Compound, Space group, Functional, Result
KCuHgBr4, P21/m, r2SCAN+rVV10, number of 3p electrons per potassium atom in filled states 6.0; occupied K 3p band centre relative to the VBM -13.12 eV; number of 3d electrons per copper atom in filled states 9.7; occupied Cu 3d band centre relative to the VBM -1.27 eV; number of 5d electrons per mercury atom in filled states 10; occupied Hg 5d band centre relative to the VBM -6.42 eV
intermetallic WMnRh2, P4/mmm, DFT (r2SCAN), Rh-site Vzz 2.77 ×10²¹ V/m²; asymmetry parameter of the electric field gradient at Rh 0.40